First-principles data

PBEsol gives Al2Bi3Cs3GaH3 (R3) a hole eff. mass (directional harmonic avg.) of 0.061 m_e, a Voigt–Reuss–Hill shear modulus of 14.17 GPa, an E_VRH of 35.48 GPa, a highest Γ-point phonon frequency of the simulation cell of 1577 cm⁻¹, an energy relative to the composition-weighted average of CsGaBiH and CsAlBiH in their P3m1 forms of 1.799 meV/atom and a Poisson's ratio (Hill) of 0.252.
r2SCAN gives BaGeP2 (I-42d) a hole eff. mass (directional harmonic avg.) of 0.406 m_e.
HSE06 predicts that BeZn3S4 (P-43m) has a hole eff. mass (directional harmonic avg.) of 0.468 m_e.
MS2 gives ordered Sn0.5Si0.5O2 (P63mc) (remark: doubtful) a hole eff. mass (directional harmonic avg.) of 2.893 m_e.
PBEsol predicts that ordered Zr0.25Ti0.75SiO4 (C2) (remark: doubtful: it relaxed to a cell whose proportions differ from the given one's by over 8%) has a hole eff. mass (directional harmonic avg.) of 1.454 m_e and an energy relative to the composition-weighted average of ZrSiO4 and TiSiO4 in their I41/a forms of 12.53 meV/atom.
HSE06 predicts that Br6CdInRb (P312) (remark: doubtful) has a hole eff. mass (directional harmonic avg.) of 2.228 m_e.
PBEsol predicts that Al4O12ScY3 (Pm) has a hole eff. mass (directional harmonic avg.) of 1.082 m_e, a Voigt–Reuss–Hill shear modulus of 117.7 GPa, an E_VRH of 297.0 GPa, a highest Γ-point phonon frequency of the simulation cell of 718.3 cm⁻¹, an energy relative to the composition-weighted average of ScAlO3 and YAlO3 in their Pnma forms of 11.67 meV/atom and a Poisson's ratio (Hill) of 0.261.
r2SCAN gives an atomically thin sheet of cobalt(II) fluorosulfate (P-3) (1 layer) a hole eff. mass (directional harmonic avg.) of 5.431 m_e and a largest atomic spin magnetic moment of 2.687 Bohr magnetons.
PBEsol predicts that In2Al3Sb5 (I-4m2) has a hole eff. mass (directional harmonic avg.) of 0.104 m_e, a Voigt–Reuss–Hill shear modulus of 25.35 GPa, an E_VRH of 64.91 GPa, a c11 of 88.35 GPa and a c12 of 22.38 GPa.
r2SCAN gives Cu2MgSe2 (R-3m) a hole eff. mass (directional harmonic avg.) of 0.255 m_e.
mTASK gives SrTe3 (P-421m) a hole eff. mass (directional harmonic avg.) of 1.163 m_e and a median optical transition energy of 3.616 eV.
vdW-DF-cx gives ordered Mg0.5Cd0.5Te0.5S0.5 (Cm) (remark: doubtful) a hole eff. mass (directional harmonic avg.) of 0.645 m_e.
HSE06 predicts that CsTaAs2O8 (C2/m) (remark: doubtful: two programs disagree under PBEsol) has a hole eff. mass (directional harmonic avg.) of 4.238 m_e.
PBEsol predicts that Mg3Se2Te (Cc) (remark: doubtful) has a hole eff. mass (directional harmonic avg.) of 0.888 m_e.
HSE06+D3 gives AtBrMg (C2/m) (remark: doubtful) a hole eff. mass (directional harmonic avg.) of 0.627 m_e.
r2SCAN gives Sc2Te3 (R-3) a hole eff. mass (directional harmonic avg.) of 0.218 m_e.
HSE06 gives Ga2MgSe3Te (C2) a hole eff. mass (directional harmonic avg.) of 0.415 m_e.
OFR2 gives LaBiPbSnO6 (R3) a hole eff. mass (directional harmonic avg.) of 2.930 m_e.
PBEsol gives AgCuHPS4 (P1) (remark: doubtful) a hole eff. mass (directional harmonic avg.) of 1.310 m_e.
PBEsol predicts that germylrubidium (P21/m) has a hole eff. mass (directional harmonic avg.) of 1.177 m_e, a Voigt–Reuss–Hill shear modulus of 7.07 GPa, an E_VRH of 17.80 GPa, a highest Γ-point phonon frequency of the simulation cell of 1725 cm⁻¹, a Poisson's ratio (Hill) of 0.259 and an aggregate compressional wave velocity VP of 2.693 km/s.
HISS predicts that Pb4SSe4Sn (C2/m) (remark: doubtful) has a hole eff. mass (directional harmonic avg.) of 0.122 m_e.
SCAN gives ordered AgAlS0.5Se1.5 (C2) (remark: doubtful) a hole eff. mass (directional harmonic avg.) of 0.562 m_e.
r2SCAN+D3(BJ) predicts that an atomically thin sheet of gallium(II) sulfide (C2/m) (2 layers) (remark: doubtful) has a hole eff. mass (directional harmonic avg.) of 1.701 m_e.
r2SCAN+rVV10 gives MgRb2Se4Zn2 (C2/m) (remark: doubtful) a hole eff. mass (directional harmonic avg.) of 0.664 m_e.
TASK predicts that ordered CdS0.25Se0.5Te0.25 (Amm2) has a hole eff. mass (directional harmonic avg.) of 0.335 m_e.
SCAN+rVV10 gives Hf2SSe5Sn (Cm) a hole eff. mass (directional harmonic avg.) of 0.296 m_e.
rev-vdW-DF2 gives ordered Al0.5In0.5B3N3P (C2) (remark: doubtful) a hole eff. mass (directional harmonic avg.) of 2.261 m_e.
r2SCAN+SOC gives Pb2CdS3 (Cmcm) a hole eff. mass (directional harmonic avg.) of 0.371 m_e.
rVV10 gives AsS2 (C2) a hole eff. mass (directional harmonic avg.) of 0.523 m_e.
rev-vdW-DF2 gives Bi6S4Se2Te3 (Cm) a hole eff. mass (directional harmonic avg.) of 0.512 m_e and an energy relative to the composition-weighted average of Bi2Se2Te and Bi2S2Te in their R3m forms of 4.072 meV/atom.
SCAN gives ordered AlP0.2Sb0.8 (Imm2) a hole eff. mass (directional harmonic avg.) of 0.295 m_e.
r2SCAN+D3(BJ) predicts that ordered Hf0.4Zr0.2Ti0.4S2 (C2/m) has a hole eff. mass (directional harmonic avg.) of 0.652 m_e.